With r²SCAN+U, we obtain for Na2NiVF7 (Imma) an elastic constant (C11) of 126 GPa, an elastic constant (C12) of 50.0 GPa, an elastic constant (C13) of 33.8 GPa, an elastic constant (C22) of 109 GPa, an elastic constant (C23) of 43.9 GPa and an elastic constant (C33) of 101 GPa.

With r²SCAN, we obtain for Pt3CuAu2 (P-3m1) an elastic constant (C11) of 329 GPa, an elastic constant (C12) of 165 GPa, an elastic constant (C13) of 160 GPa, an elastic constant (C33) of 283 GPa, an elastic constant (C44) of 31.1 GPa and an elastic constant (C14) of 10.9 GPa.